First-principles data

Crystal; Case; Theory; Remark; O-Mo bond distance [Å]; d(O–Si_surf) [Å]; Height h above the top non-H atom of the adsorbate-free slab [Å]
clean Si(100)-p(2×2) surface with asymmetric dimers; "O atom (in ClMoO2; bonded to Mo, and to Si of the surface; one of 2 alike) of reacted MoO2Cl2 (split into ClMoO2 (on Si) and Cl (on Si)), coverage 0.85 per nm²"; r2SCAN+rVV10; other products may be lower; 1.92; 1.68; 1.3